At the r²SCAN level, Ag₂HgSiOTeSe₂ (Cm, monoclinic) (remark: doubtful) shows a hole mass (harmonic mean over directions) of 0.617 m_e.
According to PBEsol, a neutral missing nitrogen atom (VN) (site 3 of 4) in Zr₇TiN₈ (P4/mmm, tetragonal) (32-atom host supercell) has a density of states within about 0.4 eV of the Fermi level of 0.357 states/eV per atom.
At the rSCAN level, Pb₄STe₃ (C2/m, monoclinic) (remark: doubtful: it includes the strain energy of another functional's geometry) shows a formation energy of -0.53 eV/atom.
According to HSE06, HMnOCl (Cmc2₁, orthorhombic) has a theoretical widest gap near the Fermi level of 4.421 eV, a theoretical gap between filled and empty levels of 4.421 eV and a largest spin moment on one atom of 4.445 μB.
At the r²SCAN level, the (101) surface of Ba3Y2O6 (I4/mmm) (8.5 Å film) shows a surface energy of 0.69 J/m2.
At the r²SCAN level, Al substituting for Fe in FeAuZn (P4/nmm) (1 in 8) shows a lattice constant a of 3.033 Å, a lattice constant c of 9.446 Å, a mean distance from the doped site to its 9 nearest neighbours of 2.632 Å and a change in volume per atom of 0.472 %.
According to r²SCAN, SrRuIrO₆ (P312, trigonal) (remark: doubtful) has a largest spin moment on one atom of 1.628 μB.
According to HSE06, a neutral gallium-on-indium antisite defect (GaIn) in Ba₅InGa₂ (I4/mcm, tetragonal) (32-atom host supercell) has a density of states within about 0.4 eV of the Fermi level of 0.861 states/eV per atom.
At the PBEsol level, the Heusler ScPd₂Pb (110) surface (7.0 Å thin film) shows a work function of 4.13 eV.
According to rVV10, NbSn₂PtS₈ (P2/m, monoclinic) has a volume of 22.2 Å³/atom.
According to HSE06, a chromium substitutional on iron (CrFe) in CuAl2-type FeGe₂ (site fraction 1/8) (remark: doubtful: the run may have ended in a false, metastable or unconverged electronic or spin state) has a density of states within about 0.4 eV of the Fermi level of 0.261 states/eV per atom, a spin polarisation near the Fermi level of 13.28 % and a net spin moment of the cell of 17.04 μB.
According to HISS, the NaGeP (11-20) surface (P6₃mc, hexagonal) (7.2 Å thin film) has a theoretical smallest direct gap of 1.365 eV.
According to HSE12, a sheet of Hf4S7Se has a theoretical widest gap near the Fermi level of 2.052 eV and a theoretical gap between filled and empty levels of 2.052 eV.
According to r²SCAN+SOC, a neutral scandium-on-gallium antisite defect (ScGa) in Sc₃PtGa₂Al₃ (P-62m, hexagonal) (27-atom cell, μi = μi(pure element)) (remark: doubtful: it includes the strain energy of another functional's geometry) has a formation energy of 3.96 eV.
At the r²SCAN level, the (100) surface of Ti3InN (C2/m) (8.9 Å film) shows a surface energy of 1.68 J/m2.
According to OFR2, a palladium substitutional on rhodium (PdRh) in CrRh₂Pt (P4/mmm, tetragonal) (site fraction 1/16) has a density of states within about 0.4 eV of the Fermi level of 1.100 states/eV per atom, a spin polarisation near the Fermi level of 36.63 %, a net spin moment of the cell of 15.66 μB and a largest spin moment on one atom of 2.580 μB.
At the r²SCAN level, Co substituting for Pt in MnPt2Sn4 (R-3m) (1 in 8) shows a density of states within about 0.4 eV of the Fermi level of 0.330 states/eV per atom, a spin polarisation near the Fermi level of 1.04 %, a net spin moment of the cell of 15.3 μB and a largest spin moment on one atom of 4.024 μB.
According to r²SCAN+rVV10, a neutral Se vacancy (site 3 of 3) in PdSe6Cl2 (P21/c) (36-atom cell) has a mean outward shift of the defect site's first shell of neighbours of -0.528 Å and a largest shift of a host atom of 1.103 Å.
At the HSE06 level, the (11-20) surface of Hf3ZrBi2P2 (P3m1) (3.8 Å film) (remark: doubtful) shows a density of states within about 0.2 eV of the Fermi level of 0.406 states/eV per atom.
According to r²SCAN+SOC, a titanium substitutional on niobium (TiNb) in beta-W-type Nb₃In (site fraction 1/24) (remark: doubtful: the cells may differ in a second way, such as a distortion that only some of them made, so their differences needn't come from the stated change) has a density of states within about 0.4 eV of the Fermi level of 1.163 states/eV per atom.
According to r²SCAN+rVV10, a manganese substitutional on tin (MnSn) in IrSn₂ (Fm-3m, cubic) (site fraction 1/16) has a density of states within about 0.4 eV of the Fermi level of 0.439 states/eV per atom, a spin polarisation near the Fermi level of 5.19 %, a net spin moment of the cell of 3.706 μB and a largest spin moment on one atom of 4.165 μB.
According to MS2, Pd₇Te (Fm-3m, cubic) has a formation energy of -0.16 eV/atom.
According to PET-OMat-S (machine-learned potential), BaPdTe (I4₁md, tetragonal) has a volume of 30.2 Å³/atom.
According to r²SCAN, the TaNb₂Mo₃ (110) surface (P4/mmm, tetragonal) (6.8 Å thin film) has a mean distance to the nearest neighbour of 2.747 Å, a distance between the film's outermost nuclei of 4.487 Å and a shortest distance between two atoms of 2.737 Å.
According to r²SCAN, the FeRhCu₂ (100) surface (I-4m2, tetragonal) (3.7 Å thin film) has a mean distance to the nearest neighbour of 2.491 Å, a distance between the film's outermost nuclei of 2.024 Å and a shortest distance between two atoms of 2.470 Å.
According to v2-sregTM, InBi₂Se₄ (R-3m, rhombohedral) has a density of states within about 0.2 eV of the Fermi level of 0.635 states/eV per atom.
According to r²SCAN, the (11-20) surface of HfTi2C2N (P3m1) (9.3 Å film) has a density of states within about 0.2 eV of the Fermi level of 0.335 states/eV per atom.
According to HSE06+D3(BJ), TaSn₃S₈ (P-3m1, trigonal) has a density of states within about 0.4 eV of the Fermi level of 0.142 states/eV per atom.
According to HSE06, Mg substituting for Ca in SrCaInN (Cmcm) (1 in 8) has a substitution energy of 0.37 eV.
At the r²SCAN level, a silver substitutional on zirconium (AgZr) in Zr₄Co₇Ge₆ (Im-3m, cubic) (site fraction 1/8) shows a lattice constant a of 7.815 Å, a mean distance from the doped site to its 12 nearest neighbours of 2.774 Å and a change in volume per atom of -0.415 %.
At the PBEsol level, RuZn₂Si (P6₃/mmc, hexagonal) (remark: without LO-TO splitting) shows a highest zone-center phonon frequency of 433 cm-1.
According to MACE-MPA-0 (machine-learned potential), a neutral silicon-on-titanium antisite defect (SiTi) in HfTiMoSi₆ (P2, monoclinic) (36-atom cell, μi = μi(pure element)) has a formation energy of 3.88 eV.